Task: estimate the r2SCAN+rVV10 result for TaMoSe3Te (space group Pmm2, #25).
Answer: electronic DOS in a window of about ±0.4 eV centered on the Fermi energy 0.571 states/eV per atom